Simulation summary

compound	space group	system	functional	remark	result
alpha-quartz SiO2	P3221	interstitial Au, in its lowest form at each charge	DD-r2SCAN	a doubtful state; not checked against measurements	transition level above valence band (+1/-1) 6.58 eV; pressure coefficient of the transition level's height above the valence band (+1/-1) 81 meV/GPa; pressure coefficient of the transition level's depth below the conduction band (+1/-1) 48 meV/GPa
I loss from PtI2⁺ to give PtI⁺ in the gas phase	-	-	ωB97M-V//ωB97X-D3(BJ)	not checked against measurements; unsure, as CCSD(T) disagrees; includes a large, rough spin-orbit shift; the ion may have a lower form	dissociation energy at 0 K 1.68 eV
Ti2AlN	P63/mmc, no. 194	vacancy-assisted Co migration, Al-site substitutional–vacancy pair, vacancy also on the Al site	PBEsol on r2SCAN geometries	the same calculation in r2SCAN missed its lab check	activation energy of diffusion at a fixed vacancy concentration 0.88 eV
potassium–yttrium neutral-atom pair in isolation	-	most stable electronic state found, E = 0 for the dissociated atoms	scalar-relativistic CCSD(T)	not checked against measurements	interaction energy (2.6 Å apart) 0.897 eV; interaction energy (2.8 Å apart) 0.495 eV; interaction energy (3 Å apart) 0.263 eV
Ni2Si	Pnma, no. 62	Si_Ni–V_Ni defect complex	RPBE + transition-state theory with r2SCAN vibrations	the same calculation in r2SCAN missed its lab check on diffusion in compounds	log10 of the defect's own diffusion coefficient in cm²/s at 300 °C (along a) -12.7
the gas-phase dissociative ionization e⁻ + NbF5(OH2) → NbF5 + H2O⁺ + 2 e⁻	-	-	r2SCAN-D4//ωB97X-D3(BJ)	not checked against measurements	thermochemical threshold energy at 0 K 13.14 eV
gas-phase ligand-exchange reaction NbBr5 + Al(CH3)3 → Nb(CH3)Br4 + Al(CH3)2Br	-	-	transition-state theory with Eckart tunneling on ωB97M-V//ωB97X-D3(BJ)	not checked against measurements; one step's saddle wasn't found in DFT; overstated, as the saddle lies below the reactants	log10 of the rate constant in cm³ molecule⁻¹ s⁻¹ (100 °C, high-pressure limit) -9.6; log10 of the rate constant in cm³ molecule⁻¹ s⁻¹ (200 °C, high-pressure limit) -9.6; log10 of the rate constant in cm³ molecule⁻¹ s⁻¹ (300 °C, high-pressure limit) -10.1; log10 of the rate constant in cm³ molecule⁻¹ s⁻¹ (400 °C, high-pressure limit) -10.8
bare Ru(0001)	-	N atom (in C2H6N; bonded to 2 C, and to 2 Ru of the surface) of the adsorbed product of the step SiMe3* → SiMe2* + Me* (earlier: SiMe3(NMe2) dissociates at its bond to NMe2), coverage 0.99 per nm²	PBEsol ΔSCF on r2SCAN+rVV10 geometries	its lab check passed, but had no case like this; the product may have lower forms	core-level N 1s binding energy (from the Fermi level, calibrated to one measured line) 398.69 eV
hexagonal close-packed Pb	-	single-crystalline, (10-11) top surface, I ∥ [-12-10], specularity parameter p = 0 at all surfaces	r2SCAN + a Boltzmann size-effect model	not checked against measurements; the phonons aren't converged; the lattice has imaginary phonons at 295 K in one or more functionals	square-wire resistivity at 295 K (5 nm wide) 45.6 μΩ cm; square-wire resistivity at 295 K (10 nm wide) 36.2 μΩ cm; square-wire resistivity at 295 K (20 nm wide) 31.7 μΩ cm
wurtzite Al0.83Sc0.17N with Y on 8.33% of the cation sites	-	stress-free, one quasi-random Al36Sc8Y4N48 cell, single domain	r2SCAN+rVV10	not checked against measurements	elastic constant C11 310 GPa; elastic constant C12 150 GPa; elastic constant C13 126 GPa; elastic constant C33 250 GPa; elastic constant C44 99 GPa
decomposition step of surface-bound cyclic C(CH2CH3)CH2CH2CH2CH2CH to cyclic C(CH2CH3)CH2CH2CH2CHCH plus adsorbed H on Mo(321)	-	-	harmonic transition-state theory on rev-vdW-DF2	this method missed its lab check on barriers	log10 of the forward rate constant in s⁻¹ (200 °C) 11.8; log10 of the forward rate constant in s⁻¹ (300 °C) 12.0; log10 of the forward rate constant in s⁻¹ (400 °C) 12.2; log10 of the backward rate constant in s⁻¹ (300 °C, per site at unit coverages) 3.3; log10 of the reaction probability per collision from the gas (300 °C) 0.0
wurtzite AlN	P63mc, no. 186	H_i defect, M_tot = 1 μ_B at q = 0, M_tot = 0 μ_B at q = -1	HSE	one charge is never the lowest (negative U); such barriers missed their lab check, and real ones can be far lower	classical capture barrier from the configuration-coordinate curves (electron capture at charge 0) 0.57 eV; Marcus capture barrier (electron capture at charge 0) 0.69 eV; classical capture barrier from the configuration-coordinate curves (hole capture at charge -1) 0.49 eV; Marcus capture barrier (hole capture at charge -1) 0.22 eV
monoclinic ZrO2	P21/c, no. 14	F_O-C_O pair, charge -1, on the O site with 4 Zr at 2.15 to 2.27 Å and the O site with 3 Zr at 2.05 to 2.16 Å, atom: C with 4 Zr at 2.12 to 2.16 Å, 1 F at 2.61 Å and 2 O at 2.70 to 2.74 Å, part of the defect	r²SCAN	-	Bader charge of C (ground state) -1.80 e
H(ads) on Ir(111) with 2.5 C5H4Et(ads) per nm² already present	-	supercell area of 1.61 nm²	r2SCAN+rVV10//rev-vdW-DF2	the same calculation in rev-vdW-DF2 missed its lab check on clean surfaces; the clean surface's cell may differ in width	change in adsorption energy from the clean surface (positive if weaker) 0.06 eV
the gas-phase dissociative electron attachment e⁻ + AlH2(PH3) → AlH2⁻ + PH3	-	-	r2SCAN-D4//ωB97X-D3(BJ)	not checked against measurements	thermochemical threshold energy at 0 K -0.23 eV
alpha-Al2O3	-	S_O defect, net magnetization 1 μB (q = +3), 0 μB (q = +2), metastable geometry for q = +3	HSE	one charge is never the lowest (negative U); such values missed their lab check	relaxation energy (charge +3, from the geometry of charge +2) 1.27 eV; Huang Rhys factor (charge +3, from the geometry of charge +2) 27; effective phonon energy (charge +3, along the +3/+2 configuration coordinate) 38 meV; relaxation energy (charge +2, from the geometry of charge +3) 1.85 eV; Huang Rhys factor (charge +2, from the geometry of charge +3) 37; effective phonon energy (charge +2, along the +3/+2 configuration coordinate) 44 meV
P42/nmc tetragonal ZrO2, Ga on 6.25% of cation sites, compensating O vacancies on 1.56% of O sites	-	polar-phase (001) in-plane lattice, ε∥ = +1%, this phase in its lowest-energy epitaxial orientation, single quasirandom Zr30Ga2O63 supercell	DFT-LDA	the same calculation in r2SCAN+rVV10 missed its lab check; functionals disagree widely	mean static permittivity (at fixed strain) 42.9; static permittivity normal to the film (at fixed strain, with its fourfold axis in the film's plane) 52.4; lowest principal static permittivity (at fixed strain) 19.7; middle principal static permittivity (at fixed strain) 52.0; highest principal static permittivity (at fixed strain) 56.9
Ga-Zn-O in the amorphous phase (Ga:Zn at. ratio 1:5)	-	H atom (neighbours Zn at 1.64 Å (which has 3 O), Zn at 1.78 Å (3 O), Zn at 1.95 Å (3 O); nearest O at 2.68 and 2.78 Å) at interstitial H (charge -1; as H on metal; nearest metals Zn at 1.6 Å, Zn at 1.8 Å, Zn at 1.9 Å, Zn at 3.3 Å and Zn at 3.4 Å)	HSE06 on r2SCAN geometries	such values missed their lab check, which had only other elements; a learned potential made the glass; usually not the lowest form at this charge	quadrupole coupling C_Q of ²H 0.060 MHz; field-gradient asymmetry η 0.45
Sc(NH3)(OH)(H2O)4²⁺ (aq)	-	singlet state, octahedral geometry	B3LYP-D4/C-PCM with no outer waters	-	bond length from Sc to ammonia 2.271 Å; bond length from Sc to hydroxide 1.877 Å; shortest bond length from Sc to water 2.169 Å; longest bond length from Sc to water 2.233 Å
B-doped silica glass with B/Si = 4/15 (simulated as Si30B8O72)	-	reaction Si-O + HF → Si-F + H-O of one molecule with one Si-O bond, for one 1.62 Å Si–O bond chosen for its low-energy transition state, attacked Si coordinated by 4 O, leaving O by 2 Si, Si–O–Si angle 130°	PBE0-D3(BJ) on r2SCAN+rVV10 geometries	the same calculation in r2SCAN+rVV10 missed its lab check on reaction energies; the glass is a bond-switching model; the attacked bond doesn't fully break	reaction energy (from the free gas and the empty glass, negative if favourable) 0.32 eV
cubic BAs	F-43m, no. 216	H interstitial migration, path: the lowest for long-range travel, charge -1	GGA-PBEsol	not checked against measurements	lowest principal value of the saddle's elastic dipole less the ground state's orientation average (positive if it expands the crystal) -11.9 eV; middle principal value of the saddle's elastic dipole less the ground state's orientation average (positive if it expands the crystal) -1.3 eV; highest principal value of the saddle's elastic dipole less the ground state's orientation average (positive if it expands the crystal) 15.0 eV
the aqueous cleavage of the Si-O bond of Si(OSiH3)2(OH)-OSiH3 (a cluster model of SiO2) by H3PO4	-	3 further explicit waters, etchant at 1 mol/L, an alternative to the lowest path found, associative path	r2SCAN-D4/SMD//B3LYP-D4	this method missed its lab check	Gibbs energy barrier at 25 °C (largest rise from the reactants or any minimum reached first) 74.5 kJ/mol
P substituting for one Zr atom at a depth of 4.6 Å in Si-terminated ZrSi2(021)	-	axes c < a < b, P relaxes off the site	r2SCAN+rVV10 on rescaled rev-vdW-DF2 geometries	the same calculation in rev-vdW-DF2 missed its lab check on pure metals; metastable, as a structure with a displaced host atom lies lower	substitution energy (P taken from gaseous PH3 minus 3/2 H2, Zr returned to solid Zr) 4.28 eV
missing O atom near the interface of a HfO2 film on Si(001)	-	0.3 Å into the amorphous HfO2 from interface 1, the upper (001) face of Si against HfO2, total charge 0, reaction: among the atoms of the O vacancy + H2, a step that breaks Si-H, Si-H and O-Hf and forms Si-H and Si-H	RPBE	one path at one site in one model; not checked against measurements	reaction energy (final less initial state) 0.31 eV